Computed values

Formula; Space group; System; Method; Remark; Result
low quartz (silicon(IV) oxide); -; C interstitial (C_{i}), charge +1, spin 1/2, about C1 symmetry, nucleus: O with 2 Si at 1.58 to 1.64 Å, 3.87 Å from the atom with the most spin; HSE06 hybrid DFT; a lower, rearranged state exists; "isotropic ¹⁷O hyperfine constant A_iso -11.6 MHz; ¹⁷O anisotropic hfi parameter (A∥ − a)/2 -4.67 MHz; C_Q(¹⁷O) -5.10 MHz; EFG asymmetry (V_xx − V_yy)/V_zz 0.13; Voronoi spin population of the atom 0.025 electrons; PAW-sphere s spin population of the atom 0.001 electrons"
monoclinic hafnium(IV) oxide; P21/c, #14; P on the O site (P_{O}), charge +2, spin 1/2, on the O site with 3 Hf at a mean 2.08 Å, about C1 symmetry, nucleus: O with 4 Hf at 2.12 to 2.28 Å, 2.77 Å from the atom with the most spin; r2SCAN on HSE06 geometries; "this charge is never the stable one; in a test radical the isotropic part was over 25% off the all-electron value"; "isotropic ¹⁷O hyperfine constant A_iso -19.9 MHz; ¹⁷O anisotropic hfi parameter (A∥ − a)/2 -5.79 MHz"